Calculated properties

[r2SCAN+rVV10] LaY₂O₃Br₃ (space group C2/m): STH binding energy = 0.42 eV, energy of the self-trapped hole level above the valence band maximum = 1.61 eV
[r2SCAN meta-GGA] wolframite-type scandium tantalate (space group P2/c): STH binding energy = 0.60 eV, energy of the self-trapped hole level above the valence band maximum = 1.74 eV